Simulation summary

bare Si(100) p(2x2) slab with tilted dimers, one impact of a neutral 5 eV F atom, incident perpendicular to a 0 K slab, targeted 0.1 Å from the uppermost Si atom, undeflected path passing 0.10 Å from a top Si atom and 1.82 Å from one 1.4 Å below the top, depths positive below and negative above the uppermost host atom
functional: r2SCAN molecular dynamics
remark: the total energy wasn't well conserved; one trajectory, not a mean
instantaneous slab kinetic energy (t = 1.2 fs): 0.00 eV
instantaneous slab kinetic energy (t = 9.1 fs): 0.01 eV
instantaneous slab kinetic energy (t = 16.4 fs): 0.07 eV
instantaneous slab kinetic energy (t = 22.9 fs): 0.09 eV
instantaneous slab kinetic energy (t = 26.1 fs): 2.61 eV
instantaneous slab kinetic energy (t = 51.6 fs): 5.32 eV